When a free-standing (100) film of 7 cation layers cut from polar orthorhombic (Pmn21) HfO2 (indexed on a 3.4 × 5.1 × 3.8 Å cell, bare) is calculated with HSE06 on r²SCAN+rVV10 geometries (remark: not checked against measurements), the energy of the crystal that it was cut from relative to the bulk monoclinic (P21/c) phase is 135.6 meV per cation.
We ran r²SCAN+rVV10 on an unsupported 8-cation-layer (101) slab cleaved from ferroelectric o-Hf0.5Zr0.5O2 (Pca21) (polar axis c, Hf and Zr in alternate planes, with 4 H2O taken up on each face per 37 Å² cell) (remark: not checked against measurements) and found that its energy of the crystal that it was cut from relative to the bulk monoclinic (P21/c) phase is 38.7 meV per cation.
We ran r²SCAN on r²SCAN+rVV10 geometries on an unsupported 8-cation-layer (101) slab cleaved from ferroelectric o-ZrO2 (Pca21) (polar axis c, with 1 NH3 taken up on each face per 37 Å² cell) (remark: not checked against measurements) and found that its energy of the crystal that it was cut from relative to the bulk monoclinic (P21/c) phase is 50.0 meV per cation.